high-Σ asymmetric grain boundary in fcc Cu (Σ75, 52.2°, planes (3 -4 0)/(2 -11 10)) with interstitial C, stability rank 64 (of 70 sites, from the most stable down) by ML interatomic potential, 1.04 solute atoms per nm² of area by RPBE (remark: not checked against measurements; may depend on the cell's size) → segregation energy from its most stable site in bulk Cu (negative if bound) -0.12 eV